Simulation summary

When gaseous HfCl3(NHtBu) (name: (tert-butylamido)trichlorohafnium) is calculated with r2SCAN-D4//ωB97X-D3(BJ) (remark: not checked against measurements), the IP_vert is 8.98 eV, the adiabatic ionisation potential (AIP) is 8.55 eV, the vertical electron affinity is 0.21 eV, the electron affinity (adiabatic) is 0.59 eV and the anion vertical electron detachment energy (VEDE) is 1.75 eV.

We ran PBE0-D3(BJ)//ωB97X-D3(BJ) on gaseous GeCl3 (name: trichlorogermyl radical) (remark: not checked against measurements) and found that its IP_vert is 9.63 eV, its adiabatic ionisation potential (AIP) is 8.53 eV, its vertical electron affinity is 2.82 eV, its electron affinity (adiabatic) is 3.74 eV and its anion vertical electron detachment energy (VEDE) is 4.36 eV.

When gaseous Si(iPr)Cl3 (name: trichloro(isopropyl)silane) is calculated with B2GP-PLYP-D3(BJ)//ωB97X-D3(BJ) (remark: not checked against measurements), the IP_vert is 10.70 eV, the adiabatic ionisation potential (AIP) is 9.72 eV and the anion vertical electron detachment energy (VEDE) is 2.40 eV.

We ran PBE0-D3(BJ)//ωB97X-D3(BJ) on gaseous GaH2F (name: fluorodihydridogallium) and found that its IP_vert is 11.55 eV.

When gaseous Te(SiMe3) (name: (trimethylsilyl)tellurium) is calculated with r2SCAN-D4//ωB97X-D3(BJ) (remark: not checked against measurements), the IP_vert is 8.06 eV, the adiabatic ionisation potential (AIP) is 7.88 eV, the vertical electron affinity is 1.99 eV, the electron affinity (adiabatic) is 2.15 eV and the anion vertical electron detachment energy (VEDE) is 2.30 eV.

When gaseous SiF(NMe2)3 (name: tris(dimethylamino)fluorosilane) is calculated with PBE0-D3(BJ)//ωB97X-D3(BJ) (remark: not checked against measurements), the IP_vert is 7.96 eV and the adiabatic ionisation potential (AIP) is 7.29 eV.

When gaseous Ir(acac)(CO) (name: (acetylacetonato)(carbonyl)iridium) is calculated with r2SCAN-D4//ωB97X-D3(BJ) (remark: not checked against measurements), the IP_vert is 7.55 eV, the adiabatic ionisation potential (AIP) is 7.49 eV, the vertical electron affinity is 1.31 eV and the electron affinity (adiabatic) is 1.68 eV.

When gaseous AlOI (name: iodooxoaluminium) is calculated with B2GP-PLYP-D3(BJ)//ωB97X-D3(BJ) (remark: not checked against measurements), the IP_vert is 9.86 eV, the adiabatic ionisation potential (AIP) is 9.62 eV, the vertical electron affinity is 0.90 eV, the electron affinity (adiabatic) is 1.75 eV and the anion vertical electron detachment energy (VEDE) is 2.49 eV.

We ran ωB97M-V//ωB97X-D3(BJ) on gaseous BEtCl2 (name: dichloro(ethyl)borane) and found that its IP_vert is 11.22 eV and its adiabatic ionisation potential (AIP) is 10.32 eV.

When gaseous RuO2F2 (name: difluorodioxoruthenium) is calculated with CCSD(T)//ωB97X-D3(BJ) (remark: not checked against measurements), the IP_vert is 11.06 eV, the adiabatic ionisation potential (AIP) is 10.89 eV, the vertical electron affinity is 2.61 eV and the electron affinity (adiabatic) is 3.28 eV.

We ran ωB97M-V//ωB97X-D3(BJ) on gaseous LaBr2(NH2) (name: amidodibromolanthanum) (remark: not checked against measurements) and found that its IP_vert is 9.65 eV, its adiabatic ionisation potential (AIP) is 8.70 eV, its vertical electron affinity is 0.86 eV, its electron affinity (adiabatic) is 0.97 eV and its anion vertical electron detachment energy (VEDE) is 1.06 eV.

We ran PBE0-D3(BJ)//ωB97X-D3(BJ) on gaseous S2F2 (name: disulfur difluoride) and found that its IP_vert is 10.84 eV and its adiabatic ionisation potential (AIP) is 10.19 eV.

We ran r2SCAN-D4//ωB97X-D3(BJ) on gaseous ZrCl (name: zirconium monochloride) (remark: a ground state's spin is unsure) and found that its IP_vert is 6.79 eV.

When gaseous GeH3Ph (name: phenylgermane) is calculated with ωB97M-V//ωB97X-D3(BJ) (remark: not checked against measurements), the IP_vert is 9.15 eV and the adiabatic ionisation potential (AIP) is 8.90 eV.

We ran r2SCAN-D4//ωB97X-D3(BJ) on gaseous SiH3(iPr) (name: isopropylsilane) (remark: not checked against measurements) and found that its IP_vert is 9.98 eV and its adiabatic ionisation potential (AIP) is 9.02 eV.

We ran ωB97M-V//ωB97X-D3(BJ) on gaseous Al(NMe2) (name: (dimethylamido)aluminium) and found that its IP_vert is 8.29 eV.